Simulation summary

Within r2SCAN+rVV10, SrTiO$_{3}$(100) (Pm$\bar{3}$m) grown on AlGaAs$_{2}$(100) (P$\bar{4}$m2) [zincblende (110)], coincidence cell 4 is found to have a work of separation of 1.01 J/m², a shortest distance across of 1.77 Å and an interface dipole of -3.42 eV.